r2SCAN+rVV10 gives TiSi2(001) (Fddd) on a BaCu2O2(001) substrate (remark: this method failed a lab check: work of separation) a work of separation of 1.92 J/m². r2SCAN+rVV10 predicts that C2/m CuAl(001) on Fm-3m SrSe(100) (remark: this method failed a lab check: work of separation) has a work of separation of 1.00 J/m². r2SCAN+rVV10 predicts that SrTe(100) on a SiGe(110) substrate has a work of separation of 0.51 J/m², a shortest distance across of 2.67 Å and an interface dipole of -1.40 eV. r2SCAN+rVV10 gives SnSe(100) (Pnma) on a cubic BN(110) substrate a work of separation of 0.37 J/m², a shortest distance across of 3.10 Å and an interface dipole of -0.13 eV.